Crystal; System; Functional; Remark; Result
the reaction Rh(acac)(cod)* + O* → Rh(CH3C(O)CHC(CH2)O)(cod)* + OH* on Rh(111) precovered with 5.1 O per nm²; 1.57 nm² cell, acac: acetylacetonate, cod: 1,5-cyclooctadiene; harmonic transition-state theory on r2SCAN+rVV10//rev-vdW-DF2; "the same calculation in rev-vdW-DF2 missed its lab check on clean surfaces' barriers; the slab's lower magnetic state isn't used; may be too fast, as any rise to the separated fragments isn't counted"; "log10 of the forward reaction rate per site in s⁻¹ at unit coverages and 200 °C 6.1; log10 of the forward reaction rate per site in s⁻¹ at unit coverages and 300 °C 7.2; log10 of the forward reaction rate per site in s⁻¹ at unit coverages and 400 °C 8.1"
the reaction IrCp(CO)2* + O* → Ir(CO)2* + cyclo[CH(O)CHCHCHCH]* on Ir(211) precovered with 7.7 O per nm²; 1.82 nm² cell; harmonic transition-state theory on r2SCAN+rVV10//rev-vdW-DF2; "the same calculation in rev-vdW-DF2 missed its lab check on clean surfaces' barriers; an adsorbed state may be short-lived; a lower path, on which other bonds change too, may exist; only an estimate, as no saddle converged; may be too fast, as any rise to the separated fragments isn't counted"; "log10 of the forward reaction rate per site in s⁻¹ at unit coverages and 200 °C -13.4; log10 of the forward reaction rate per site in s⁻¹ at unit coverages and 300 °C -8.7; log10 of the forward reaction rate per site in s⁻¹ at unit coverages and 400 °C -5.4"
reaction MoCp2Cl2* → Mo(cyclo[CCHCHCHCH])CpCl2* + H* on Mo(110) precovered with 24.0 B per nm²; slab area 1.75 × 10⁻¹⁴ cm² per cell; harmonic transition-state theory on RPBE//rev-vdW-DF2; "the barrier may be too high, as the path starts above the reactants' lowest state; the search may have missed a lower arrangement of the layer; may be too fast, as any rise to the separated fragments isn't counted; further bonds break past the saddle"; "log10(kf/s⁻¹) at 200 °C -0.2; log10(kf/s⁻¹) at 300 °C 2.1; log10(kf/s⁻¹) at 400 °C 3.8; log10 of the reaction probability per incident gas molecule at 300 °C -11.0"
reaction Ru(CH2CHCHCH2)(PhEt)* → Ru(CH2CHCHCH)(PhEt)* + H* on Ru(10-15) precovered with 5.9 CO per nm²; 1.69 nm² cell, PhEt: ethylbenzene; harmonic transition-state theory on optB88-vdW//rev-vdW-DF2; "the same calculation in rev-vdW-DF2 missed its lab check on clean surfaces' barriers; an adsorbed state may be short-lived; may be too fast, as any rise to the separated fragments isn't counted"; "log10(kf/s⁻¹) at 200 °C 5.7; log10(kf/s⁻¹) at 300 °C 6.9; log10(kf/s⁻¹) at 400 °C 7.7"
decomposition of adsorbed AlH(N(CH3)2) to adsorbed Al(N(CH3)2) and an adsorbed hydrogen atom on the Al/Ru-terminated (110) surface of RuAl; -; harmonic transition-state theory on RPBE//rev-vdW-DF2; -; "log10(kf/s⁻¹) at 200 °C 11.8; log10(kf/s⁻¹) at 300 °C 12.1; log10(kf/s⁻¹) at 400 °C 12.3"
reaction NiCp(NO)* → Ni(NO)* + (Cp)* on Al-terminated NiAl(100); -; harmonic transition-state theory on r2SCAN+rVV10//rev-vdW-DF2; "the same calculation in rev-vdW-DF2 missed its lab check on barriers; an adsorbate's ring lies on the surface, and has nearly left its metal; it probably has a faster way to split; no saddle, and the path may rise further"; "log10(kf/s⁻¹) at 200 °C 8.2; log10(kf/s⁻¹) at 300 °C 9.0; log10(kf/s⁻¹) at 400 °C 9.6"